DFT results

| formula | space group | case | functional | vacuum work function [eV] |
|---|---|---|---|---|
| Ni4Cu | I4/m | (110) surface, 11.7 Å film | BEEF-vdW | 4.7 |